Calculated properties

Cr3P2O8 in P21/c by r²SCAN+U => average net Bader charge per Cr atom 1.54 e, average net Bader charge per P atom 3.87 e, average net Bader charge per O atom -1.54 e
C8H4F3N in P21/c by r²SCAN+rVV10 => average net Bader charge per C atom 0.36 e, average net Bader charge per H atom 0.11 e, average net Bader charge per N atom -1.27 e, average net Bader charge per F atom -0.68 e
YbNi2H6 in P6/mmm by r²SCAN => average net Bader charge per Yb atom 1.69 e, average net Bader charge per Ni atom 0.25 e, average net Bader charge per H atom -0.36 e
LiSc2Te3 in Immm by r²SCAN+rVV10 => average net Bader charge per Li atom 0.90 e, average net Bader charge per Sc atom 1.62 e, average net Bader charge per Te atom -1.38 e
AuPtY in I4mm by r²SCAN => average net Bader charge per Y atom 1.80 e, average net Bader charge per Pt atom -1.06 e, average net Bader charge per Au atom -0.74 e
C2H6O6P2Pu in P21/c by r²SCAN+rVV10 => average net Bader charge per Pu atom 2.66 e, average net Bader charge per H atom 0.06 e, average net Bader charge per C atom -0.75 e, average net Bader charge per P atom 3.69 e, average net Bader charge per O atom -1.49 e
Sn3EuI8 in R-3m by r²SCAN+rVV10 => average net Bader charge per Eu atom 1.45 e, average net Bader charge per Sn atom 0.97 e, average net Bader charge per I atom -0.54 e
IrZr3Y3Te2 in P-62m by r²SCAN => average net Bader charge per Y atom 1.40 e, average net Bader charge per Zr atom 0.80 e, average net Bader charge per Ir atom -3.09 e, average net Bader charge per Te atom -1.76 e
Al2Ni3Ti in P4/mmm by r²SCAN => average net Bader charge per Ti atom 1.28 e, average net Bader charge per Ni atom -1.68 e, average net Bader charge per Al atom 1.88 e
Ir3PrB2 in P6/mmm by r²SCAN => average net Bader charge per Pr atom 1.62 e, average net Bader charge per Ir atom -0.55 e, average net Bader charge per B atom 0.02 e
Al3AgLa in I4mm by r²SCAN => average net Bader charge per La atom 1.41 e, average net Bader charge per Ag atom -2.23 e, average net Bader charge per Al atom 0.27 e
C5H7Cl2N5O in Pnma by r²SCAN+rVV10 => average net Bader charge per C atom 1.21 e, average net Bader charge per H atom 0.49 e, average net Bader charge per O atom -1.23 e, average net Bader charge per N atom -1.34 e, average net Bader charge per Cl atom -0.77 e
C6H5IN2O2 in P-1 by r²SCAN+rVV10 => average net Bader charge per C atom 0.09 e, average net Bader charge per H atom 0.24 e, average net Bader charge per O atom -0.52 e, average net Bader charge per N atom -0.45 e, average net Bader charge per I atom 0.18 e
Nb3O5 in Cc by r²SCAN => average net Bader charge per Nb atom 2.11 e, average net Bader charge per O atom -1.27 e
SnGaSc in Cmcm by r²SCAN => average net Bader charge per Sc atom 1.42 e, average net Bader charge per Ga atom -0.42 e, average net Bader charge per Sn atom -1.00 e
Cs3B12Cl12I in R-3m by r²SCAN => average net Bader charge per Cs atom 0.90 e, average net Bader charge per B atom 0.57 e, average net Bader charge per I atom -0.83 e, average net Bader charge per Cl atom -0.73 e
Mg2Mn3CrS8 in C2/m by r²SCAN => average net Bader charge per Mg atom 1.67 e, average net Bader charge per Mn atom 1.37 e, average net Bader charge per Cr atom 1.45 e, average net Bader charge per S atom -1.11 e
SnAgNd in P63mc by r²SCAN => average net Bader charge per Nd atom 1.49 e, average net Bader charge per Ag atom -0.70 e, average net Bader charge per Sn atom -0.80 e
Ni3La3Sb4 in I-43d by r²SCAN => average net Bader charge per La atom 1.47 e, average net Bader charge per Ni atom -0.49 e, average net Bader charge per Sb atom -0.73 e
Sn3MgTe4 in P4/mmm by r²SCAN+rVV10 => average net Bader charge per Mg atom 1.62 e, average net Bader charge per Sn atom 0.69 e, average net Bader charge per Te atom -0.93 e
Ag3GaAl in Cmcm by r²SCAN => average net Bader charge per Ag atom -0.38 e, average net Bader charge per Ga atom -0.07 e, average net Bader charge per Al atom 1.20 e
Fr4P2S6 in C2/m by r²SCAN+rVV10 => average net Bader charge per Fr atom 0.83 e, average net Bader charge per P atom 1.39 e, average net Bader charge per S atom -1.02 e
NpPbCa2O6 in R3 by r²SCAN+U => average net Bader charge per Ca atom 1.60 e, average net Bader charge per Pb atom 1.40 e, average net Bader charge per Np atom 2.78 e, average net Bader charge per O atom -1.23 e
C17H14N2O4 in P-1 by r²SCAN+rVV10 => average net Bader charge per C atom 0.24 e, average net Bader charge per H atom 0.17 e, average net Bader charge per O atom -1.10 e, average net Bader charge per N atom -1.02 e
C24H24MnN2O8 in P-1 by r²SCAN+rVV10 => average net Bader charge per N atom -1.36 e, average net Bader charge per H atom 0.26 e, average net Bader charge per Mn atom 1.58 e, average net Bader charge per C atom 0.22 e, average net Bader charge per O atom -1.28 e
PuCe2Cs2S6 in C2/m by r²SCAN+rVV10 => average net Bader charge per Cs atom 0.82 e, average net Bader charge per Ce atom 1.95 e, average net Bader charge per Pu atom 1.87 e, average net Bader charge per S atom -1.23 e
NiGeIrO6 in P-31c by r²SCAN+U => average net Bader charge per Ni atom 1.44 e, average net Bader charge per Ge atom 2.53 e, average net Bader charge per Ir atom 2.24 e, average net Bader charge per O atom -1.03 e
AuLuPbS3 in Cmcm by r²SCAN => average net Bader charge per Pb atom 1.10 e, average net Bader charge per Lu atom 2.02 e, average net Bader charge per Au atom 0.02 e, average net Bader charge per S atom -1.05 e
Al3NdPb2O8 in Pn-3m by r²SCAN => average net Bader charge per Pb atom 1.35 e, average net Bader charge per Nd atom 2.26 e, average net Bader charge per Al atom 2.57 e, average net Bader charge per O atom -1.58 e
Pt12Mn3Sc in P4/mmm by r²SCAN => average net Bader charge per Sc atom 1.72 e, average net Bader charge per Mn atom 1.12 e, average net Bader charge per Pt atom -0.42 e
MgSr3O in Pm-3m by r²SCAN+rVV10 => average net Bader charge per Sr atom 1.18 e, average net Bader charge per Mg atom -1.97 e, average net Bader charge per O atom -1.58 e
SnPtBa2O6 in R-3m by r²SCAN => average net Bader charge per Ba atom 1.62 e, average net Bader charge per Pt atom 1.57 e, average net Bader charge per Sn atom 2.52 e, average net Bader charge per O atom -1.22 e